DFT results

Na3PS4, (001) surface slab, about 14 Å thick (on the ordered crystal's own axes), with O for the outermost S by PBEsol -> average nearest-neighbor distance 2.240 angstrom, vertical distance between the top and bottom atoms 12.14 angstrom, nearest-neighbor distance between a substituted site and the rest of the film 1.529 angstrom
Ta2AsP (Imm2), (100) surface, 8.4 Å film by PBEsol -> average nearest-neighbor distance 2.483 angstrom, extent of the slab's atomic coordinates along the surface normal 7.053 angstrom, shortest interatomic distance 2.346 angstrom